Computed values

formula; symmetry; system; method; valence band maximum below the vacuum level [eV]
scandium indium aluminum nitride (Sc2In2AlN5); Imm2, no. 44; (010) face, 9.2 Å thin film; LDA; 4.55